| Formula | Space group | System | Method | Remark | Result |
|---|---|---|---|---|---|
| tetragonal BaSr5Mg2Ag4 | #139 | - | rev-vdW-DF2 | - | volume 32.6 A^3/atom |
| trigonal Sr3FeNb2O9 | #164 | - | MS0 | doubtful: it includes the strain energy of another functional's geometry | E_form -2.94 eV atom⁻¹ |
| rhombohedral magnesium fluorosilicate (MgSiF6) | #148 | - | r²SCAN | - | low-frequency dielectric constant 4.4 |
| cubic HfTiRu2 | #225 | (001) biaxial strain, ε = +2.4% | HSE06 | without LO-TO splitting | highest phonon wavenumber at q = 0 (without LO–TO splitting) 239 1/cm |